Calculated properties

| Crystal | Symmetry | Functional | Result |
|---|---|---|---|
| La3Sn | I4/mmm | r2SCAN | states at Fermi level with spin-orbit coupling 1.06 per eV per atom |
| HfInPd2 | P4/mmm | r2SCAN | states at Fermi level with spin-orbit coupling 0.48 per eV per atom |
| alpha-PTa3 | - | r2SCAN | states at Fermi level with spin-orbit coupling 0.46 per eV per atom; cohesive energy with spin-orbit coupling 7.16 eV/atom |
| PbTc2O6 | R-3m | r2SCAN | states at Fermi level with spin-orbit coupling 0.20 per eV per atom |
| NiRhTe6 | R-3 | r2SCAN | states at Fermi level with spin-orbit coupling 0.59 per eV per atom |
| BiSe7Sn5 | Cmcm | r2SCAN+rVV10 | states at Fermi level with spin-orbit coupling 0.38 per eV per atom |
| CoSc3Sn2 | Pnma | r2SCAN | states at Fermi level with spin-orbit coupling 0.41 per eV per atom |
| Th2Ga | I4/mcm | r2SCAN | states at Fermi level with spin-orbit coupling 0.87 per eV per atom |
| Ge4Ir4Sr3 | I-43m | r2SCAN | states at Fermi level with spin-orbit coupling 0.59 per eV per atom |
| HfRh4Sc5 | P4/mmm | r2SCAN | states at Fermi level with spin-orbit coupling 0.52 per eV per atom; cohesive energy with spin-orbit coupling 5.53 eV/atom |
| AgAu2Pd6 | C2/m | r2SCAN | states at Fermi level with spin-orbit coupling 0.97 per eV per atom |
| ScTaMn4 | R3m | r2SCAN | states at Fermi level with spin-orbit coupling 0.56 per eV per atom; cohesive energy with spin-orbit coupling 4.11 eV/atom |
| Bi2Hf6Ni | P-62m | r2SCAN | states at Fermi level with spin-orbit coupling 0.57 per eV per atom |
| AgSeTe2 | I4mm | r2SCAN+rVV10 | states at Fermi level with spin-orbit coupling 0.28 per eV per atom |
| AuGa2Ni2 | P4/mbm | r2SCAN | states at Fermi level with spin-orbit coupling 0.40 per eV per atom |
| Au2Ga9In3 | Immm | r2SCAN | states at Fermi level with spin-orbit coupling 0.35 per eV per atom |
| Bi2Ca2Cu3O10Sr2 | I4/mmm | r2SCAN+U | states at Fermi level with spin-orbit coupling 0.11 per eV per atom |
| Nb7W | I4/mmm | r2SCAN | states at Fermi level with spin-orbit coupling 1.22 per eV per atom; cohesive energy with spin-orbit coupling 6.51 eV/atom |
| LaHoPdTe3 | P21/m | r2SCAN+rVV10 | states at Fermi level with spin-orbit coupling 0.04 per eV per atom |
| PtCuZn | Imm2 | r2SCAN | states at Fermi level with spin-orbit coupling 0.29 per eV per atom; cohesive energy with spin-orbit coupling 3.85 eV/atom |
| AuInSc | P6_3/mmc | r2SCAN | states at Fermi level with spin-orbit coupling 0.45 per eV per atom |
| IrIn2 | Fddd | r2SCAN | states at Fermi level with spin-orbit coupling 0.51 per eV per atom |
| AgSn2Te3 | Immm | r2SCAN+rVV10 | states at Fermi level with spin-orbit coupling 0.34 per eV per atom |
| HfP6Sc5 | C2/m | r2SCAN | states at Fermi level with spin-orbit coupling 0.17 per eV per atom; cohesive energy with spin-orbit coupling 5.54 eV/atom |
| Ni4PtZn5 | P4/mmm | r2SCAN | states at Fermi level with spin-orbit coupling 0.28 per eV per atom; cohesive energy with spin-orbit coupling 3.39 eV/atom |
| Mg4Pt2Au | R-3m | r2SCAN | states at Fermi level with spin-orbit coupling 0.33 per eV per atom |
| Ba3CaSn3 | Cmcm | r2SCAN | states at Fermi level with spin-orbit coupling 0.12 per eV per atom |
| Cu4HfIn | F-43m | r2SCAN | states at Fermi level with spin-orbit coupling 0.51 per eV per atom |
| BiGe2O8Zr | I-4m2 | r2SCAN | states at Fermi level with spin-orbit coupling 0.19 per eV per atom |
| HfTaCu2Ge4 | P4mm | r2SCAN | states at Fermi level with spin-orbit coupling 0.17 per eV per atom |
| Co3Ni2Pt3 | Immm | r2SCAN | states at Fermi level with spin-orbit coupling 0.76 per eV per atom; cohesive energy with spin-orbit coupling 4.90 eV/atom |
| CaHf8S16 | P-3m1 | r2SCAN+rVV10 | states at Fermi level with spin-orbit coupling 0.34 per eV per atom; cohesive energy with spin-orbit coupling 5.92 eV/atom |